Within DFT-LDA, the (110) facet of Cu4MnSc5 in #123 (thickness t = 4.5 Å) is found to have a work function of 3.5 eV.